First-principles data

Compound  System  Theory  Remark  Reaction barrier measured from the adsorbed reactant [eV]
the reaction CH3CH(CH3)OH* → CH3CH(CH3)O* + H* on Ru(0001) precovered with 1.9 (EtCp) per nm²  1.59 nm² cell  RPBE//rev-vdW-DF2  the reactant is unbound in this method, so this means little  0.67
Mo(cyclo-CCHCHCHCH)* → Mo* + cyclo-CCHCHCHCH* on Mo(110)  -  optB88-vdW//rev-vdW-DF2  the same calculation in rev-vdW-DF2 missed its lab check; the saddle has no imaginary mode on a rigid slab  0.14